Calculated properties

monoclinic Ta2NbMoC3 [Pm] by PBE → mean density of states in a window of roughly ±0.4 eV centred on EF 0.371 states/eV per atom
rhombohedral NaCrS2 (sodium thiochromite) [R-3m], ε_biaxial = -3%, strain plane (0001) by PBEsol → lattice constant a 3.431 Å, lattice constant c 19.72 Å [expt.: unstrained NaCrS2 (α-NaFeO2 type, R-3m): a = 3.549 Å (hexagonal axes)]
orthorhombic YTlGe(0 1 0) [Cmcm], 20.7 Å thick layer by PBEsol → work function φ 3.51 eV
LiAg2, thin film exposing the (001) face, thickness ≈ 14 Å, indexed as {0001} in the underlying hexagonal cell, Cd substituted for the outermost Ag by PBEsol → work function φ 4.10 eV